First-principles data

compound	theory	remark	dissociation energy at 0 K [eV]
the gas-phase dissociation Ir(C5Me5)⁺ → Ir⁺ + C5Me5	ωB97M-V//ωB97X-D3(BJ)	not checked against measurements; a ground state's spin is unsure	6.18
the gas-phase dissociation SiMeCl2⁺ → SiMeCl + Cl⁺	ωB97M-V//ωB97X-D3(BJ)	not checked against measurements	9.10
gas-phase dissociation WCl5(NEtMe)⁺ → WCl5 + NEtMe⁺ (rearranged)	ωB97M-V//ωB97X-D3(BJ)	not checked against measurements; the ion is at best metastable	-1.55
gas-phase dissociation HfCl3(OPh)⁻ → HfCl3⁻ + OPh	ωB97M-V//ωB97X-D3(BJ)	not checked against measurements	4.18
dissociation of FeI2(CO)2⁻ into FeI(CO)2 and I⁻ in the gas phase	ωB97M-V//ωB97X-D3(BJ)	not checked against measurements	1.95
gas-phase dissociation GeMe(OMe)2⁺ → GeMe(OMe)⁺ + OCH3	ωB97M-V//ωB97X-D3(BJ)	not checked against measurements	3.70
gas-phase dissociation TaF4(NHtBu)⁻ → TaF4 + NHtBu⁻	ωB97M-V//ωB97X-D3(BJ)	not checked against measurements	4.19
gas-phase dissociation GaMe3(C2H4)⁺ → GaMe3 + C2H4⁺	ωB97M-V//ωB97X-D3(BJ)	not checked against measurements	2.29